DFT results

PBEsol+DMFT at 600 K predicts that FeLi4Sb2 (P4122) (double counting: following, kelvin: 600) has a magnetic-ion PDOS normalized to the total DOS at the poorer DMFT gap edge (0 when the gap is absent or determined by a wide band) of 44 %.
PBEsol+DMFT at 600 K with a fixed double counting predicts that Fe3GaH (Pm-3m) (double counting: fixed, kelvin: 600) has a magnetic-ion PDOS normalized to the total DOS at the poorer DMFT gap edge (0 when the gap is absent or determined by a wide band) of 0.0 %.
PBEsol+DMFT at 600 K predicts that NiSSe (P213) (double counting: following, kelvin: 600) has a magnetic-ion PDOS normalized to the total DOS at the poorer DMFT gap edge (0 when the gap is absent or determined by a wide band) of 0.0 %.
PBEsol+DMFT at 600 K gives NaMnAs (P4/nmm) (double counting: following, kelvin: 600) a magnetic-ion PDOS normalized to the total DOS at the poorer DMFT gap edge (0 when the gap is absent or determined by a wide band) of 27 %.
PBEsol+DMFT at 600 K with a fixed double counting gives CoPZr4 (P4/mcc) (double counting: fixed, kelvin: 600) a magnetic-ion PDOS normalized to the total DOS at the poorer DMFT gap edge (0 when the gap is absent or determined by a wide band) of 0.0 %.
PBEsol+DMFT at 600 K gives Mn2O3 (R-3) (double counting: following, kelvin: 600) a magnetic-ion PDOS normalized to the total DOS at the poorer DMFT gap edge (0 when the gap is absent or determined by a wide band) of 46 %.